formula	symmetry	functional	result
Na2MnGeS4	I-4, #82	HISS	cell volume per atom 23.9 A^3/atom
ZrTi3S8	R-3m	SevenNet-0 (machine-learned potential)	shear modulus (VRH average) 22.76 GPa; Hill-averaged Young's modulus 57.73 GPa; max. Γ phonon freq. (computed cell) 333.6 cm⁻¹; νH 0.268; polycrystalline longitudinal sound velocity 4.683 km/s; vt (polycrystal) 2.636 km/s